Calculated properties

| crystal | system | theory | remark | result |
|---|---|---|---|---|
| amorphous In-Ga-O with In:Ga = 1:1 | no defects | r2SCAN | such values missed their lab check, which had only other elements; a learned potential made the glass | site- and sample-averaged magnitude of the quadrupolar coupling C_Q for ¹¹⁵In (8 quenched samples) 215 MHz; lowest per-sample mean magnitude of the ¹¹⁵In nuclear quadrupole coupling constant C_Q across 8 quenched samples 193 MHz; average absolute indium-115 quadrupole coupling constant C_Q (largest of 8 quenched samples) 228 MHz; 1σ variation of the mean ¹¹⁵In C_Q magnitude across 8 quenched samples 10 MHz |
| non-crystalline In–Ga–Zn oxide with [In]:[Ga]:[Zn] = 1:1:2 | 18 In atoms, pristine structure from quench run 8 | r²SCAN with semicore states | such values missed their lab check, which had only other elements; a learned potential made the glass | average magnitude of the ¹¹⁵In quadrupole coupling constant C_Q over all In atoms 225 MHz; mean abs(C_Q) of ¹¹⁵In (8 sites, In–O CN = 5) 233 MHz; mean abs(C_Q) of ¹¹⁵In (8 sites, In–O CN = 6) 188 MHz |
| non-crystalline In–Ga–Zn oxide with [In]:[Ga]:[Zn] = 3:1:1 | 42 In atoms, pristine structure from quench run 8 | LAK on r²SCAN geometries | such values missed their lab check, which had only other elements; a learned potential made the glass | average magnitude of the ¹¹⁵In quadrupole coupling constant C_Q over all In atoms 190 MHz; mean abs(C_Q) of ¹¹⁵In (21 sites, In–O CN = 5) 199 MHz; mean abs(C_Q) of ¹¹⁵In (19 sites, In–O CN = 6) 188 MHz |
| amorphous In-Ga-Zn oxide (In:Ga:Zn = 2:3:1) | 24 In atoms, defect-free, quenched sample 8 | LAK on r²SCAN geometries | such values missed their lab check, which had only other elements; a learned potential made the glass | average magnitude of the ¹¹⁵In quadrupole coupling constant C_Q over all In atoms 200 MHz; mean abs(C_Q) of ¹¹⁵In (10 sites, In–O CN = 5) 223 MHz; mean abs(C_Q) of ¹¹⁵In (13 sites, In–O CN = 6) 186 MHz |